{"formula": "ScYN2", "sg": "C2/m", "case": "uniaxially strained by +1.6% along [100]", "xc": "PBEsol", "lattice constant a [Å]": 11.13, "length of lattice vector b [Å]": 3.295, "lattice parameter c [Å]": 5.725, "density [g/cm3]": 5.206, "⟨dNN⟩ [Å]": 2.289, "shortest center-to-vertex distance in the Y coordination polyhedron [Å]": 2.318}
{"formula": "Ba2ZrTiO6", "sg": "P4/mmm", "xc": "PBE", "remark": "doubtful: it includes the strain energy of another functional's geometry", "enthalpy of formation [eV per atom]": -3.17}
{"formula": "cubic BiLi3", "sg": "Fm-3m", "case": "-1.2% (001) biaxial strain", "xc": "CHGNet 0.3.0 (machine-learned potential)", "wavenumber of the lowest-lying optical phonon at the Brillouin zone centre (negative if imaginary) [cm-1]": 114.3}
{"formula": "TiW2ZrSi4", "sg": "Pm", "case": "+3% shear deformation between [010] and [001]", "xc": "PBEsol", "density of states N(E) averaged over approximately EF ± 0.2 eV [states/eV per atom]": 0.645, "E_strain [meV per atom]": 4.862, "shearing stress [GPa]": 3.506}